Simulation summary

compound, symmetry, functional, average volume per atom [A^3/atom]
CuNbNi, Pma2, SOGGA, 12.8